First-principles data

tetragonal As5Ti4 [I4/m, #87] | PET-OMat-S (machine-learned potential) (remark: without LO-TO splitting) | top zone-centre optical mode 280 cm⁻¹
tetragonal TaV2 [I4/mmm, #139] | PBEsol | phonon contribution to the basal-plane electrical resistivity at room temperature 24.85 uOhm cm | phonon resistivity ρ_ph parallel to c at room temperature 44.54 uOhm cm | electron-phonon mass enhancement parameter λ 1.056 | electron mean free path λ (300 K) 1.991 nm
hexagonal Si2Y, uniaxial strain ∥ [0001]: -0.8% | r2SCAN | frequency of the lowest Γ-point optical mode (negative values denote imaginary frequencies) 142.4 cm⁻¹
cubic Co2GaGe [Fm-3m, #225], (001) plane strained biaxially by +1.5% | r2SCAN | frequency of the lowest Γ-point optical mode (negative values denote imaginary frequencies) 176.7 cm⁻¹